Calculated properties

Cs2CuF6 (Fm-3m), -4.5% biaxial strain in the (001) plane; PET-OMat-S (machine-learned potential); ΔE vs. the undeformed cell: 2.622 meV per atom; average in-plane stress (tensile positive): -0.736 GPa
HfNbO8Zr2 (I-4), -2% uniaxial strain along [001]; DFT-PBE; ΔE vs. the undeformed cell: 3.957 meV per atom; uniaxial stress (+ tensile, − compressive): -5.249 GPa
gray antimony (Sb), -1.5% uniaxial strain along [1-100]; DFT-r2SCAN; ΔE vs. the undeformed cell: 1.513 meV per atom; uniaxial stress (+ tensile, − compressive): -0.960 GPa
Cu2Ag5In3 (Pm), +3% biaxial strain in the (001) plane, other dimensions held; MACE-MPA-0 (machine-learned potential); ΔE vs. the undeformed cell: 12.21 meV per atom; average in-plane stress (tensile positive): 3.094 GPa
GeO4Si (P2_1), +3% biaxial strain in the (001) plane, other dimensions held; DFT-PBE; ΔE vs. the undeformed cell: 3.642 meV per atom; average in-plane stress (tensile positive): 1.283 GPa
IrMoO5 (Amm2), +1.5% biaxial strain in the (001) plane; SevenNet-l3i5 (machine-learned potential); ΔE vs. the undeformed cell: 8.929 meV per atom; average in-plane stress (tensile positive): 6.881 GPa
Cl3CsPb (R3m), +1% biaxial strain in the (0001) plane; SevenNet-l3i5 (machine-learned potential) (remark: doubtful); ΔE vs. the undeformed cell: 0.581 meV per atom; average in-plane stress (tensile positive): 0.247 GPa
Ga3InO6 (Cm), +2% biaxial strain in the (010) plane, other dimensions held; SevenNet-l3i5 (machine-learned potential); ΔE vs. the undeformed cell: 9.118 meV per atom; average in-plane stress (tensile positive): 5.879 GPa
Ba2CuTlO5 (P4/mmm), +2% biaxial strain in the (001) plane; DFT-PBE; ΔE vs. the undeformed cell: 5.348 meV per atom; average in-plane stress (tensile positive): 2.575 GPa
MgZn5O6 (P3m1), +2% biaxial strain in the (0001) plane; DFT-PBEsol; ΔE vs. the undeformed cell: 5.931 meV per atom; average in-plane stress (tensile positive): 4.037 GPa
Co3Fe5 (C2/m), +1.2% biaxial strain in the (001) plane; MEAM (force field); ΔE vs. the undeformed cell: 3.344 meV per atom; average in-plane stress (tensile positive): 3.819 GPa
M'-YTaO4 (P2/c), +1.6% biaxial strain in the (001) plane; DFT-PBEsol; ΔE vs. the undeformed cell: 5.054 meV per atom; average in-plane stress (tensile positive): 4.085 GPa